When one Ar atom on free-standing monolayer h-BN with a triangular nine-atom hole (six B and three N) whose 9 rim atoms each carry one H is calculated with r2SCAN+rVV10 (remark: r2SCAN+rVV10 missed its lab check on the few such cases measured), the energy at the top of the permeation barrier, measured from the gas-phase level is 0.064 eV, the physisorption energy (negative if bound) is -0.127 eV and the activation barrier E_a for the physisorbed species to penetrate the sheet is 0.191 eV.
We ran ωB97M-V/SMD//B3LYP-D4 with no outer waters on the aqueous conversion of [Pb(C2H4NO2)(H2O)3]⁺ (roughly square pyramidal, singlet, ligand bound by 1 amine N and 1 carboxyl O) to [Pb(C2H4NO2)(H2O)2]⁺ (seesaw, singlet, ligand bound by 1 amine N and 1 carboxyl O) (balanced by liquid water; ligand, in any protonation state: glycinate) (remark: not checked against measurements) and found that its change in standard Gibbs free energy at 25 °C is -7.5 kJ mol⁻¹.
When CH₃CHCHC adsorbate on Al₃Ti(110), Al-terminated is calculated with RPBE//rev-vdW-DF2 (remark: the same calculation in rev-vdW-DF2 missed its lab check), the formation energy relative to CH₄(g) and H₂(g) is 5.11 eV.
We ran HSE06-D3(BJ)//r2SCAN+rVV10 on the etch step *HfF3 + HF(g) → *HfF3-F + H (on 1 OH) (HF splitting its H-F bond; once the site has reacted with 3 HF) on bare monoclinic HfO2(001) (1.06 nm² cell) (remark: not checked against measurements; the surface is metastable, as it has a lower form) and found that its binding energy of the reactant on the surface before reaction (negative if bound) is -0.63 eV and its reaction energy relative to the separated reactants is -1.32 eV.
We ran harmonic transition-state theory on rev-vdW-DF2 on the decomposition step of surface-bound cyclic C(CHCH₂)CHCHCHCHCH to cyclic C(CHCH)CHCHCHCHCH plus adsorbed H on Mo(111) (remark: this method missed its lab check on barriers) and found that its log10 of the forward rate constant in s⁻¹ at 200 °C is 5.5, its log10 of the forward rate constant in s⁻¹ at 300 °C is 6.8, its log10 of the forward rate constant in s⁻¹ at 400 °C is 7.7, its lg(k_rev/s⁻¹) at 300 °C, site-normalised, unit coverages is 5.5 and its log10 of the reaction probability per gas-surface collision at 300 °C is 0.0.
We ran r2SCAN+rVV10 on a C atom (bonded to 3 H and N; one of 4 alike) of gaseous bis(1-dimethylamino-2-methyl-2-propoxo)nickel (Ni(dmamp)2) (isolated gas-phase molecule) and found that its shortest C–H bond length is 1.09 Å, its longest C–H bond length is 1.10 Å and its d(C–N) is 1.48 Å.
We ran DLPNO-CCSD(T)/CBS//B3LYP-D4 plus ωB97M-V/SMD solvation on the reaction H₃PO₄ + In(OH)₂(NH₂)(H₂O) → NH₃ + P(O)(OH)₂(OIn(OH)₂(H₂O)) in water (1 M undissociated species in pure water, implicit solvent only) (remark: checked against only a few measurements) and found that its reaction free energy at 25 °C is -8.4 kJ mol⁻¹.
When CH₃CH(CH₃)NC(CH₃)NC(CH₂)CH₃* + O* → CH₃CH(CH₂)NC(CH₃)NC(CH₂)CH₃* + OH* on Cu(111) is calculated with harmonic transition-state theory on r2SCAN+rVV10//rev-vdW-DF2 (remark: the same calculation in rev-vdW-DF2 missed its lab check on barriers), the base-10 logarithm of the per-site forward rate constant in s⁻¹ at 200 °C and unit coverages is 2.3, the base-10 logarithm of the per-site forward rate constant in s⁻¹ at 300 °C and unit coverages is 4.0, the base-10 logarithm of the per-site forward rate constant in s⁻¹ at 400 °C and unit coverages is 5.2 and the lg(k_rev/s⁻¹) at 300 °C, site-normalised, unit coverages is 3.9.
We ran r2SCAN+rVV10//rev-vdW-DF2 on the reaction CCHCHCHC* + O* → CCHCHCC* + OH* on Ir(211) (remark: the same calculation in rev-vdW-DF2 missed its lab check) and found that its reaction barrier referenced to the separately adsorbed reactants is 1.94 eV.
When the reaction F* + H* → HF(g) (recombinative desorption) at an atom of a step's edge and a top atom bonded to it (Si-F and C-H) on otherwise H-terminated 4H-SiC(0001̄) with bilayer steps (A = 2.62 nm² per surface cell) is calculated with RPBE//r2SCAN+rVV10 (remark: not checked against measurements), the reaction energy to the separated products is 3.74 eV, the ΔE_r to the adsorbed product state, prior to desorption is 3.61 eV and the energy cost of desorbing the gaseous product from the surface is 0.14 eV.
When C on Al's site in wurtzite AlN (P63mc) (charge +1, no free-carrier scattering, 1e20 defects/cm³, averaged over directions) is calculated with PBEsol (partly with r2SCAN force constants) + T-matrix and Boltzmann transport (remark: the same calculation in r2SCAN missed its lab check on dopants that give free carriers), the lattice thermal conductivity at 300 K with defect scattering from the mass difference only is 272 W/m-K.
We ran RPBE on rescaled r2SCAN geometries on B trapped at a vacancy of Rh in RhSi (rhodium silicide) (Pnma) (3 Si and 2 Rh around B, counting Rh vacancy formation relative to pure Rh, B supplied by B₂H₆ with loss of H₂) (remark: not checked against measurements) and found that its energy of solution ΔE_sol (ZPE not included) is 3.68 eV and its zero-point-corrected dissolution energy (zero-point term from r²SCAN) is 3.35 eV.
We ran r2SCAN+rVV10 + SOC on Hf on S's site in free-standing monolayer 1T-HfS2 (remark: such values missed their lab check) and found that its transition level ε(0/-) measured from the VBM is 1.64 eV, its transition level ε(0/-) measured down from the CBM is -0.08 eV, its (0/-1) charge transition level relative to the vacuum level is -5.00 eV, its transition level ε(-/2-) measured from the VBM is 2.09 eV, its transition level ε(-/2-) measured down from the CBM is -0.53 eV and its (-1/-2) charge transition level relative to the vacuum level is -4.55 eV.
We ran optB88-vdW//r2SCAN+rVV10 on the reaction [CHO2]* + Ru(EtCp)2 → EtCp* + [CHO2]Ru(EtCp) (Ru(EtCp)2 = bis(ethylcyclopentadienyl)ruthenium) at a full inhibitor layer of HCOOH (bound by HCOOH + OH* → CHO2* + H2O; 1.4 per nm²), less one molecule per cell, on methyl-terminated amorphous SiO₂ with residual OH (2.8 Si-CH₃ and 1.4 OH per nm²), a model of SiOCH (A = 1.45 nm² per cell) (remark: not checked against measurements; from a constrained structure, not a true saddle; one patch of a glass that a learned potential made; the slab may have a lower form) and found that its apparent activation energy relative to the separated reactants is 2.43 eV and its reaction barrier from the adsorbed state is 3.31 eV.
We ran ωB97M-V//ωB97X-D3(BJ) on the Ta(CF₃)Cl₃ + Cl⁻ channel of DEA to gaseous Ta(CF₃)Cl₄ (remark: not checked against measurements) and found that its minimum energy thermochemically required for the reaction at 0 K is 0.05 eV.
When the etch step (*Si)SiI3 + HCl(g) → *SiH + SiI3Cl(g) (HCl breaking the last Si-Si back bond) on hydrogen-terminated silicon (111) with one Si-H bond per top-layer atom (simulation cell of 1.15 nm²) is calculated with rev-vdW-DF2//r2SCAN+rVV10 (remark: not checked against measurements), the initial-state adsorption energy E_ad (negative for binding) is -0.24 eV, the ΔE_rxn with reactants and products at infinite separation is -0.26 eV, the relative energy of the adsorbed product state (separated reactants = 0) is -0.67 eV and the energy required to desorb the volatile reaction product is 0.41 eV.